DFT results

(100)-oriented HZO surface (space group Pmmn, orthorhombic), 3.5 Å thick film / DFT (LDA) / IP: 6.33 eV